aqueous conversion of [Ba(C2O4)(H2O)8] (tricapped trigonal prismatic, singlet, ligand bound by 1 carboxyl O) to [Ba(C2O4)(H2O)6] (dodecahedral, singlet, ligand bound by 2 carboxyl O), balanced by liquid water; ligand, in any protonation state: oxalate / LC-ωPBE-D3(BJ)/SMD//B3LYP-D4 with no outer waters (remark: not checked against measurements) / standard Gibbs energy change at 25 °C: -12.8 kJ/mol
the aqueous conversion of [Cu(CN)(H2O)4]⁺ (square pyramidal, doublet, ligand bound by 1 C) to [Cu(CN)(H2O)5]⁺ (octahedral, doublet, ligand bound by 1 C), balanced by liquid water; ligand, in any protonation state: cyanide / LC-ωPBE-D3(BJ)/SMD//B3LYP-D4 with no outer waters (remark: not checked against measurements) / standard Gibbs energy change at 25 °C: 7.4 kJ/mol
aqueous conversion of [Co(C6H4O2)(OH)(H2O)]⁻ (distorted tetrahedral, quartet, ligand bound by 2 phenolic O) to [Co(C6H4O2)(OH)(H2O)2]⁻ (trigonal bipyramidal, quartet, ligand bound by 2 phenolic O), balanced by liquid water; ligand, in any protonation state: catecholate / PBE0-D3(BJ)/SMD//B3LYP-D4 with no outer waters (remark: not checked against measurements) / standard Gibbs energy change at 25 °C: 23.7 kJ/mol
the aqueous conversion of [In(C3H3NS)(H2O)5]³⁺ (octahedral, singlet, ligand bound by 1 ring N) to [In(C3H3NS)(H2O)6]³⁺ (pentagonal bipyramidal, singlet, ligand bound by 1 ring N), balanced by liquid water; ligand, in any protonation state: thiazole / r²SCAN-D4/SMD//B3LYP-D4 with no outer waters (remark: not checked against measurements) / standard Gibbs energy change at 25 °C: 13.7 kJ/mol
aqueous conversion of [In(HO2)(OH)(H2O)4]⁺ (octahedral, singlet, ligand bound by 1 O, protonated at O) to [In(H2O2)(OH)2(H2O)3]⁺ (octahedral, singlet, ligand bound by 1 OH, protonated at O and coordinated O), balanced by liquid water; ligand, in any protonation state: peroxide / ωB97M-V/SMD//B3LYP-D4 with 12 explicit outer waters and a learned potential's vibrations (remark: not checked against measurements; unsure by about 10 kJ/mol) / standard Gibbs energy change at 25 °C: 18.0 kJ/mol
the aqueous conversion of [Ce(C2H4NO2)(H2O)7]²⁺ (tricapped trigonal prismatic, doublet, ligand bound by 2 carboxyl O) to [Ce(C2H4NO2)(H2O)7]²⁺ (square antiprismatic, doublet, ligand bound by 1 carboxyl O), ligand, in any protonation state: glycinate / ωB97M-V/SMD//B3LYP-D4 with no outer waters (remark: not checked against measurements) / standard Gibbs energy change at 25 °C: 1.3 kJ/mol
aqueous conversion of [Bi(C3H4N2)(H2O)7]³⁺ (dodecahedral, singlet, ligand bound by 1 ring N, protonated at ring N) to [Bi(C3H4N2)(H2O)6]³⁺ (pentagonal bipyramidal, singlet, ligand bound by 1 ring N, protonated at ring N), balanced by liquid water; ligand, in any protonation state: imidazole / ωB97M-V/SMD//B3LYP-D4 with no outer waters (remark: not checked against measurements) / standard Gibbs energy change at 25 °C: 5.4 kJ/mol
aqueous conversion of [Zn(NH2OH)2(H2O)4]²⁺ (octahedral, singlet, ligand bound by 1 O on N and 1 amine N, protonated at O on N and amine N) to [Zn(NH2OH)2(H2O)3]²⁺ (trigonal bipyramidal, singlet, ligand bound by 1 O on N and 1 amine N, protonated at O on N and amine N), balanced by liquid water; ligand, in any protonation state: hydroxylamine / LC-ωPBE-D3(BJ)/SMD//B3LYP-D4 with no outer waters (remark: not checked against measurements; a structure keeps a stray imaginary mode) / standard Gibbs energy change at 25 °C: 7.4 kJ/mol
aqueous conversion of [Bi(C2H8NO)(OH)(H2O)5]³⁺ (distorted pentagonal bipyramidal, singlet, ligand bound by 1 alcohol OH, protonated at amine N and coordinated alcohol O) to [Bi(C2H8NO)(OH)(H2O)4]³⁺ (pentagonal pyramidal, singlet, ligand bound by 1 alcohol OH, protonated at amine N and coordinated alcohol O), balanced by liquid water; ligand, in any protonation state: ethanolamine / LC-ωPBE-D3(BJ)/SMD//B3LYP-D4 with no outer waters (remark: not checked against measurements) / standard Gibbs energy change at 25 °C: -8.6 kJ/mol
aqueous conversion of [CoF3(H2O)2]⁻ (trigonal bipyramidal, quartet) to [CoF3(H2O)]⁻ (tetrahedral, quartet), balanced by liquid water / PBE0-D3(BJ)/SMD//B3LYP-D4 with no outer waters (remark: not checked against measurements) / standard Gibbs energy change at 25 °C: -13.7 kJ/mol
the aqueous conversion of [Zn(C2O4)(H2O)4] (octahedral, singlet, ligand bound by 2 carboxyl O) to [Zn(C2O4)(H2O)2] (tetrahedral, singlet, ligand bound by 2 carboxyl O), balanced by liquid water; ligand, in any protonation state: oxalate / LC-ωPBE-D3(BJ)/SMD//B3LYP-D4 with no outer waters (remark: not checked against measurements) / standard Gibbs energy change at 25 °C: 10.9 kJ/mol
aqueous conversion of [Zn(C6H5O)(H2O)5]⁺ (octahedral, singlet, ligand bound by 1 phenolic O) to [Zn(C6H5O)(H2O)3]⁺ (tetrahedral, singlet, ligand bound by 1 phenolic O), balanced by liquid water; ligand, in any protonation state: phenolate / ωB97M-V/SMD//B3LYP-D4 with no outer waters (remark: not checked against measurements) / standard Gibbs energy change at 25 °C: 12.6 kJ/mol
aqueous conversion of [TiO(C6H4O2)(OH)2]²⁻ (distorted square pyramidal, singlet, ligand bound by 2 phenolic O) to [Ti(C6H4O2)(OH)4]²⁻ (octahedral, singlet, ligand bound by 2 phenolic O), balanced by liquid water; ligand, in any protonation state: catecholate / r²SCAN-D4/SMD//B3LYP-D4 with no outer waters (remark: not checked against measurements) / standard Gibbs energy change at 25 °C: 6.1 kJ/mol
the aqueous conversion of [Ga(SO3)(H2O)5]⁺ (octahedral, singlet, ligand bound by 1 O) to [Ga(SO3)(H2O)4]⁺ (octahedral, singlet, ligand bound by 2 O), balanced by liquid water; ligand, in any protonation state: sulfite / LC-ωPBE-D3(BJ)/SMD//B3LYP-D4 with no outer waters (remark: not checked against measurements) / standard Gibbs energy change at 25 °C: 4.2 kJ/mol
the aqueous conversion of [TeF2(OH)2] (seesaw, singlet) to [TeF2(OH)2(H2O)] (square pyramidal, singlet), balanced by liquid water / ωB97M-V/SMD//B3LYP-D4 with no outer waters (remark: not checked against measurements) / standard Gibbs energy change at 25 °C: 9.9 kJ/mol
the aqueous conversion of [Y(SO4)(H2O)7]⁺ (square antiprismatic, singlet, ligand bound by 1 sulfuryl O) to [Y(SO4)(H2O)8]⁺ (tricapped trigonal prismatic, singlet, ligand bound by 1 sulfuryl O), balanced by liquid water; ligand, in any protonation state: sulfate / r²SCAN-D4/SMD//B3LYP-D4 with no outer waters (remark: not checked against measurements) / standard Gibbs energy change at 25 °C: 10.4 kJ/mol